Computed values

Q: What does hybrid DFT (HSE06) give for orthorhombic RbK2LiGe3Si in P212121?
A: The calculated smallest direct gap is 1.82 eV and the calculated band gap with SOC is 1.79 eV.